1. Mg3MnO4 (Pm-3m, no. 221), temperature: 300: r2SCAN+U Γ_4ph/Γ_total of heat-carrying phonons at 300 K (r2SCAN+U, BTE) 8.0 %, thermal-conductivity-weighted median phonon mean free path Λ_50 at 300 K (Boltzmann transport, r2SCAN with Hubbard U) 103.6 nm
2. ScMgAl6 (Fm-3m, no. 225): r2SCAN formation enthalpy -0.21 eV atom⁻¹